{"compound": "CCCHCC* → CCHCC* + C* on Ru(10-11)", "method": "optB88-vdW//rev-vdW-DF2", "remark": "not checked against measurements", "reaction energy (each species adsorbed separately) [eV]": -0.63}
{"compound": "cyclo[CH(O)CH2CHCHCHCH2CH2CH](ads) + O(ads) → cyclo[CH(O)CH2CHCHCHCHCH2CH](ads) + OH(ads) on Cu(111)", "method": "RPBE//rev-vdW-DF2", "remark": "not checked against measurements", "reaction energy (each species adsorbed separately) [eV]": -0.37}
{"compound": "the reaction CHCHO* → HCO* + CH* on Mo(321)", "method": "optB88-vdW//rev-vdW-DF2", "remark": "not checked against measurements", "reaction energy (each species adsorbed separately) [eV]": -0.02}
{"compound": "the reaction SiI2OCH3* → CH3O* + SiI2* on Si-terminated NbSi2(10-12)", "method": "r²SCAN+rVV10//rev-vdW-DF2", "remark": "not checked against measurements; the surface itself rearranges", "reaction energy (each species adsorbed separately) [eV]": -0.42}
{"compound": "pristine W(110)", "system": "reaction MoF6 → MoF5* + F* at a full inhibitor layer of butanethiol (bound by BuSH → C4H9* + S* + ½ H2; 2.7 per nm²), less one molecule per cell,, cell footprint 1.48 nm²", "method": "r²SCAN+rVV10", "remark": "not checked against measurements", "reaction energy (from the separated reactants to the adsorbed products) [eV]": -4.21}
{"compound": "reaction SiBr* + H* → HBr* + Si* on Si-terminated TiSi(210) (axes b < c < a)", "method": "optB88-vdW//rev-vdW-DF2", "remark": "not checked against measurements", "reaction energy (each species adsorbed separately) [eV]": 1.07}
{"compound": "amorphous HfO2 with 6.7×10¹⁴ OH/cm²", "system": "reaction O-H* + Ru(EtCp)(dmpd) → O-Ru(dmpd)* + EtCpH (Ru(EtCp)(dmpd) = (2,4-dimethylpentadienyl)(ethylcyclopentadienyl)ruthenium), cell footprint 1.19 nm²", "method": "ωB97M-V//r²SCAN+rVV10", "remark": "not checked against measurements; one patch of a glass that a learned potential made", "reaction energy (from the separated reactants to the adsorbed products) [eV]": 0.20, "reaction energy (from the separated reactants to the separated products) [eV]": 0.77, "desorption energy of the gaseous product [eV]": 0.57}
{"compound": "SiFN(CH3)2* → SiN(CH3)2* + F* on the Si-terminated tetragonal MoSi2(112) surface", "method": "r²SCAN+rVV10//rev-vdW-DF2", "remark": "not checked against measurements; the surface itself rearranges", "reaction energy (each species adsorbed separately) [eV]": 0.10}
{"compound": "hydroxylated wurtzite ZnO(0001) (5.6 bridging OH nm⁻²)", "system": "reaction OH* + aniline → NHPh* + H2O (surface group's replacement), cell cross-section 1.08 nm² parallel to the surface", "method": "RPBE//r²SCAN+rVV10", "remark": "not checked against measurements; the polar slab has an unscreened field", "reaction energy (from the separated reactants to the separated products, at the best site found) [eV]": 0.50}
{"compound": "amorphous SiO2 with 4.1×10¹⁴ OH/cm²", "system": "reaction [C2H3O2]* + Ru(EtCp)(NC4H4) → EtCp* + [C2H3O2]Ru(NC4H4) (Ru(EtCp)(NC4H4) = (ethylcyclopentadienyl)(pyrrolyl)ruthenium) at a full inhibitor layer of acetic acid (bound by AcOH + OH* → C2H3O2* + H2O; 3.4 per nm²), cell footprint 1.45 nm²", "method": "ωB97M-V//r²SCAN+rVV10", "remark": "not checked against measurements; one patch of a glass that a learned potential made; the slab has a lower form", "reaction energy (from the separated reactants to the separated products) [eV]": 2.78}
{"compound": "amorphous Al2O3 with 7.2×10¹⁴ OH/cm²", "system": "reaction [CH3O3S]* + MoCl5 → Cl* + [CH3O3S]MoCl4 at a full inhibitor layer of methanesulfonic acid (bound by MeSO3H + OH* → CH3SO3* + H2O; 3.6 per nm²), less one molecule per cell,, cell footprint 1.11 nm²", "method": "optB88-vdW//r²SCAN+rVV10", "remark": "not checked against measurements; one patch of a glass that a learned potential made; the slab has a lower form", "reaction energy (from the separated reactants to the separated products) [eV]": 0.67}
{"compound": "the reaction CH3CHOH* → CH2CHOH* + H* on Ir(111)", "method": "r²SCAN+rVV10//rev-vdW-DF2", "remark": "not checked against measurements", "reaction energy (each species adsorbed separately) [eV]": -0.28}